Simulation summary

LaInZnTeSe2 [Pm, monoclinic] by HSE06 → electron band mass 0.29 mₑ
CaBi2O4 [R-3m], sheet, 2 layers by LDA → electron band mass 1.60 mₑ
Cs2PtF4Cl2 [I4/mmm] by r²SCAN → electron band mass 0.87 mₑ
KRb4AuO2Te [P4/mmm, tetragonal] by OFR2 → electron band mass 0.91 mₑ
MgZn2S2Se [Imm2, orthorhombic] by HSE06 → electron band mass 0.20 mₑ
RbTlI2 [R-3m] by TPSS → electron band mass 0.46 mₑ
Ga5P2As2Sb [C2] by LDA → electron band mass 0.05 mₑ
TlHfSe2Cl [P21/m] by PBEsol (remark: doubtful) → electron band mass 0.65 mₑ
Bi2PoSe2 [R3m, rhombohedral], freestanding sheet, number of layers: 1 by r²SCAN+rVV10 → electron band mass 0.09 mₑ
2H-tin disulfide [P-3m1, trigonal] by PBEsol+D3(BJ) → electron band mass 0.41 mₑ
Mg3HfTiMnN6 [C2, monoclinic] by HSE06 (remark: doubtful) → electron band mass 0.44 mₑ
CdGa2GeN4 [I-42m] by r²SCAN → electron band mass 0.15 mₑ
ordered Mg0.5Cd0.25Zn0.25Te [R3m, rhombohedral] by PBEsol → electron band mass 0.12 mₑ
FrKI2 [R-3m, rhombohedral] by TPSS → electron band mass 0.34 mₑ
Mg4Pb4Te3SSe4 [P1] by HSE06 (remark: doubtful) → electron band mass 0.25 mₑ
SnZnSSe [P3m1, trigonal], freestanding sheet, number of layers: 1 by GLLB-SC → electron band mass 0.61 mₑ
ordered CdS0.25Se0.5Te0.25 [Amm2, orthorhombic] by r²SCAN → electron band mass 0.10 mₑ
K4Cu2SbBi [Amm2] by r²SCAN → electron band mass 0.31 mₑ
AsSeCl [P3m1, trigonal], freestanding sheet, layer count 2 by PBEsol+D3(BJ)+SOC → electron band mass 0.26 mₑ
Rb2TiCl4Br2 [I4/mmm, tetragonal] by PBEsol (remark: doubtful) → electron band mass 1.98 mₑ
CaPS3 [R-3, rhombohedral], freestanding sheet, layer count 3 by r²SCAN+D3(BJ) → electron band mass 0.63 mₑ
Ba2Ca7Se3Te6 [Cm] by HSE06 (remark: doubtful) → electron band mass 0.36 mₑ
iridium(III) iodide [C2/m, monoclinic] by rev-vdW-DF2 (remark: doubtful) → electron band mass 0.77 mₑ
CaTlI3 [P21/m] by HSE06 → electron band mass 0.58 mₑ
HfTiSnS6 [Cm, monoclinic], freestanding sheet, layer count 3 by LDA → electron band mass 0.56 mₑ
Sn2SiTe2SeS [Cm, monoclinic] by HLE17 → electron band mass 0.47 mₑ
BaHfAs2O8 [C2/m, monoclinic] by PBEsol (remark: doubtful) → electron band mass 0.50 mₑ
ordered CaAl0.5Ga0.5AsO [Cm, monoclinic] by HSE06 → electron band mass 0.29 mₑ
Cu2HfS3 [P21/m, monoclinic] by r²SCAN+D3(BJ) (remark: doubtful) → electron band mass 0.94 mₑ
Tl2HgSiTe4 [I-42m, tetragonal] by HISS → electron band mass 0.17 mₑ
LaInZnSe3 [P21/m, monoclinic] by HSE06 → electron band mass 0.30 mₑ
ordered W0.4Mo0.6S0.4Se1.6 [Cm, monoclinic] by r²SCAN+D3(BJ)-ATM (remark: doubtful) → electron band mass 0.67 mₑ